Compound  Space group  Functional  Remark  Result
MoW₂  No. 164  DFT-r2SCAN  -  DOS near EF (about ±0.2 eV) 0.446 states/eV per atom; average Fermi velocity 8.255 10⁵ m/s; direction-averaged Drude plasma frequency 7.819 eV; ab-plane unscreened plasma frequency 7.778 eV; Drude plasma frequency for light polarized along c 7.901 eV; direction-averaged ρλ 7.786 10⁻¹⁶ Ω m²
AlScIn2N4  I-4m2  DFT-PBEsol  doubtful  me* 0.17 m_e